Calculated properties

At the SevenNet-0 (machine-learned potential) level, the (100) surface of ordered Ga0.2Al0.8N [#12] (12.6 Å film) shows a surface energy per unit area of 3.6 J m-2.
At the PBE level, the (100) surface of NbSiAs [P4/nmm] (8.7 Å film) (remark: doubtful: it includes the strain energy of another functional's geometry) shows a surface energy per unit area of 1.8 J m-2.
According to MACE-MPA-0 (machine-learned potential), the (11-20) surface of TiNbN2 [#187] (7.3 Å film) has a surface energy per unit area of 2.4 J m-2.
According to PBE, the (111) surface of L12 PtNi3 [#221] (10.6 Å film) has a surface energy per unit area of 1.8 J m-2.
According to PET-OMAD-S (machine-learned potential), the (11-20) surface of CuInSTe [#160] (6.3 Å film) has a surface energy per unit area of 0.3 J m-2.
At the r2SCAN level, the (100) surface of Ta2Nb3WC6 [C2/m] (9.4 Å film) (remark: doubtful: it includes the strain energy of another functional's geometry) shows a surface energy per unit area of 3.0 J m-2.
According to PET-OMAD-S+D3(BJ) (machine-learned potential), the (010) surface of ordered Cd0.5Zn0.5Se [#8] (8.3 Å film) has a surface energy per unit area of 0.5 J m-2.
At the WC level, the (110) surface of Ru2PtNi [#99] (9.5 Å film) (remark: doubtful: it includes the strain energy of another functional's geometry) shows a surface energy per unit area of 2.8 J m-2.
At the SevenNet-l3i5 (machine-learned potential) level, the (100) surface of BaCoNiAs2 [#119] (4.0 Å film) shows a surface energy per unit area of 0.6 J m-2.
According to PET-OMAD-S+D3(BJ) (machine-learned potential), the (010) surface of Cd3HgS2Se2 [Cm] (6.5 Å film) has a surface energy per unit area of 0.5 J m-2.
According to WC, the (001) surface of rutile VO2 [#136] (5.6 Å film) has a surface energy per unit area of 1.3 J m-2.
At the PBEsol level, the (10-10) surface of Li5Bi [#155] (6.1 Å film) (remark: doubtful: it includes the strain energy of another functional's geometry) shows a surface energy per unit area of 0.5 J m-2.
According to PBEsol, the (11-20) surface of In3Ga2P3As2 [#160] (8.2 Å film) has a surface energy per unit area of 0.6 J m-2.
According to MACE-MPA-0 (machine-learned potential), the (11-20) surface of B2NP [P3m1] (5.8 Å film) has a surface energy per unit area of 0.1 J m-2.
At the PBE level, the (001) surface of MoAl12 [#204] (7.5 Å film) (remark: doubtful: it includes the strain energy of another functional's geometry) shows a surface energy per unit area of 1.1 J m-2.
At the PBEsol level, the (100) surface of SrPd2Ge2 [#139] (8.7 Å film) shows a surface energy per unit area of 1.0 J m-2.